We ran an optimally tuned hybrid (PBE-based, with a spin-orbit correction) on CsAs<sub>5</sub>S<sub>8</sub> (Cm) and found that its calculated E<sub>g</sub>,dir − E<sub>g</sub>,fund (OT hybrid functional) is 0.34 eV.